First-principles data

At the DFT-r2SCAN level, EuCuGa₃ (I4mm) shows a 5d-projected local density of states at the Fermi level per eV per europium atom of 0.50, a 4f-projected local density of states at the Fermi level per eV per europium atom of 0.98, a 3d-projected local density of states at the Fermi level per eV per copper atom of 0.10, a 4s-projected local density of states at the Fermi level per eV per gallium atom of 0.047 and a 4p-projected local density of states at the Fermi level per eV per gallium atom of 0.27.

According to DFT-r2SCAN, Ba₄CaSb₃O₁₂ (Im3̄m) has a 5d-projected local density of states at the Fermi level per eV per barium atom of 0.003, a 3d-projected local density of states at the Fermi level per eV per calcium atom of 0.040, a 5s-projected local density of states at the Fermi level per eV per antimony atom of 0.25, a 5p-projected local density of states at the Fermi level per eV per antimony atom of 0.036 and a 2p-projected local density of states at the Fermi level per eV per oxygen atom of 0.072.

At the DFT-r2SCAN level, MgCu₃Au₄ (Pmma) shows a 3d-projected local density of states at the Fermi level per eV per copper atom of 0.11 and a 5d-projected local density of states at the Fermi level per eV per gold atom of 0.076.

At the DFT-r2SCAN level, BaSr₂CaCu (P4/mmm) shows a 5d-projected local density of states at the Fermi level per eV per barium atom of 1.01, a 4d-projected local density of states at the Fermi level per eV per strontium atom of 0.68, a 3d-projected local density of states at the Fermi level per eV per calcium atom of 0.58 and a 3d-projected local density of states at the Fermi level per eV per copper atom of 0.031.

According to DFT-r2SCAN, Fr₂K(CO₃)₂ (C2/m) has a 2p-projected local density of states at the Fermi level per eV per carbon atom of 0.00 and a 2p-projected local density of states at the Fermi level per eV per oxygen atom of 1.50.

According to DFT-r2SCAN, Li2Rh3B2 (Pbam) has a 4d-projected local density of states at the Fermi level per eV per rhodium atom of 0.24 and a 2p-projected local density of states at the Fermi level per eV per boron atom of 0.10.

According to r2SCAN+rVV10, LaPdBi₂ (P4/nmm) has a 5d-projected local density of states at the Fermi level per eV per lanthanum atom of 0.66, a 4f-projected local density of states at the Fermi level per eV per lanthanum atom of 0.14, a 4d-projected local density of states at the Fermi level per eV per palladium atom of 0.51, a 6s-projected local density of states at the Fermi level per eV per bismuth atom of 0.022 and a 6p-projected local density of states at the Fermi level per eV per bismuth atom of 0.62.

At the DFT-r2SCAN level, Ba₈PtAu₄ (R3̄m) shows a 5d-projected local density of states at the Fermi level per eV per barium atom of 0.59, a 5d-projected local density of states at the Fermi level per eV per platinum atom of 0.043 and a 5d-projected local density of states at the Fermi level per eV per gold atom of 0.016.

According to DFT-r2SCAN, Ca₂ScRh₅Ge₂ (P4/mbm) has a 3d-projected local density of states at the Fermi level per eV per calcium atom of 0.16, a 3d-projected local density of states at the Fermi level per eV per scandium atom of 0.29, a 4d-projected local density of states at the Fermi level per eV per rhodium atom of 0.31, a 4s-projected local density of states at the Fermi level per eV per germanium atom of 0.040 and a 4p-projected local density of states at the Fermi level per eV per germanium atom of 0.26.

At the DFT-r2SCAN level, CaPdSi2 (Cmcm) shows a 3d-projected local density of states at the Fermi level per eV per calcium atom of 0.26, a 4d-projected local density of states at the Fermi level per eV per palladium atom of 0.21 and a 3p-projected local density of states at the Fermi level per eV per silicon atom of 0.33.

At the DFT-r2SCAN level, Sc3Zr2In (Pmc21) shows a 3d-projected local density of states at the Fermi level per eV per scandium atom of 0.60, a 4d-projected local density of states at the Fermi level per eV per zirconium atom of 0.74, a 5s-projected local density of states at the Fermi level per eV per indium atom of 0.012 and a 5p-projected local density of states at the Fermi level per eV per indium atom of 0.28.

According to DFT-r2SCAN, La₄PtSn₃ (Pmm2) has a 5d-projected local density of states at the Fermi level per eV per lanthanum atom of 0.79, a 4f-projected local density of states at the Fermi level per eV per lanthanum atom of 0.070, a 5d-projected local density of states at the Fermi level per eV per platinum atom of 0.13, a 5s-projected local density of states at the Fermi level per eV per tin atom of 0.011 and a 5p-projected local density of states at the Fermi level per eV per tin atom of 0.34.

At the DFT-r2SCAN level, Cu₂Au₁₃ (P1̄) shows a 3d-projected local density of states at the Fermi level per eV per copper atom of 0.10 and a 5d-projected local density of states at the Fermi level per eV per gold atom of 0.082.

At the DFT-r2SCAN level, YSc₅Ni₂ (Cmcm) shows a 4d-projected local density of states at the Fermi level per eV per yttrium atom of 0.87, a 3d-projected local density of states at the Fermi level per eV per scandium atom of 0.94 and a 3d-projected local density of states at the Fermi level per eV per nickel atom of 0.30.

At the DFT-r2SCAN level, Y4ScMg3 (P4/mmm) shows a 4d-projected local density of states at the Fermi level per eV per yttrium atom of 1.30 and a 3d-projected local density of states at the Fermi level per eV per scandium atom of 1.31.

According to r2SCAN+rVV10, CuTeSe₄ (P2/c) has a 3d-projected local density of states at the Fermi level per eV per copper atom of 0.34, a 5s-projected local density of states at the Fermi level per eV per tellurium atom of 0.049, a 5p-projected local density of states at the Fermi level per eV per tellurium atom of 0.45 and a 4p-projected local density of states at the Fermi level per eV per selenium atom of 0.44.

According to DFT-r2SCAN, Ba2Au3In4Sn (P-4m2) has a 5d-projected local density of states at the Fermi level per eV per barium atom of 0.61, a 5d-projected local density of states at the Fermi level per eV per gold atom of 0.091, a 5s-projected local density of states at the Fermi level per eV per indium atom of 0.073, a 5p-projected local density of states at the Fermi level per eV per indium atom of 0.54, a 5s-projected local density of states at the Fermi level per eV per tin atom of 0.074 and a 5p-projected local density of states at the Fermi level per eV per tin atom of 0.36.

At the DFT-r2SCAN level, Pr2Mn3Cu9P7 (P-6) shows a 5d-projected local density of states at the Fermi level per eV per praseodymium atom of 0.15, a 3d-projected local density of states at the Fermi level per eV per manganese atom of 0.12, a 3d-projected local density of states at the Fermi level per eV per copper atom of 0.037 and a 3p-projected local density of states at the Fermi level per eV per phosphorus atom of 0.098.

At the r2SCAN+rVV10 level, La₆SbAs₂S₃ (C2/m) shows a 5d-projected local density of states at the Fermi level per eV per lanthanum atom of 0.56, a 4f-projected local density of states at the Fermi level per eV per lanthanum atom of 0.11, a 5s-projected local density of states at the Fermi level per eV per antimony atom of 0.001, a 5p-projected local density of states at the Fermi level per eV per antimony atom of 0.11, a 4s-projected local density of states at the Fermi level per eV per arsenic atom of 0.001 and a 4p-projected local density of states at the Fermi level per eV per arsenic atom of 0.076.

At the DFT-r2SCAN level, La₂RuAg (Amm2) shows a 5d-projected local density of states at the Fermi level per eV per lanthanum atom of 0.56, a 4f-projected local density of states at the Fermi level per eV per lanthanum atom of 0.052, a 4d-projected local density of states at the Fermi level per eV per ruthenium atom of 0.21 and a 4d-projected local density of states at the Fermi level per eV per silver atom of 0.019.

At the DFT-r2SCAN level, ZrCoNiGa (F4̄3m) shows a 4d-projected local density of states at the Fermi level per eV per zirconium atom of 0.29, a 3d-projected local density of states at the Fermi level per eV per cobalt atom of 0.097, a 3d-projected local density of states at the Fermi level per eV per nickel atom of 0.13, a 4s-projected local density of states at the Fermi level per eV per gallium atom of 0.005 and a 4p-projected local density of states at the Fermi level per eV per gallium atom of 0.12.

At the DFT-r2SCAN level, Li₄Pa₃HfSe₈ (R3̄m) shows a 6d-projected local density of states at the Fermi level per eV per protactinium atom of 0.39, a 5f-projected local density of states at the Fermi level per eV per protactinium atom of 0.80, a 5d-projected local density of states at the Fermi level per eV per hafnium atom of 1.28 and a 4p-projected local density of states at the Fermi level per eV per selenium atom of 0.048.

At the DFT-r2SCAN level, CaLaC₄ (C2/m) shows a 3d-projected local density of states at the Fermi level per eV per calcium atom of 0.11, a 5d-projected local density of states at the Fermi level per eV per lanthanum atom of 0.43, a 4f-projected local density of states at the Fermi level per eV per lanthanum atom of 0.067 and a 2p-projected local density of states at the Fermi level per eV per carbon atom of 0.11.

According to r2SCAN+rVV10, YbMn₂Sb₂ (P3̄m1) has a 5d-projected local density of states at the Fermi level per eV per ytterbium atom of 0.12, a 4f-projected local density of states at the Fermi level per eV per ytterbium atom of 0.28, a 3d-projected local density of states at the Fermi level per eV per manganese atom of 0.11, a 5s-projected local density of states at the Fermi level per eV per antimony atom of 0.001 and a 5p-projected local density of states at the Fermi level per eV per antimony atom of 0.028.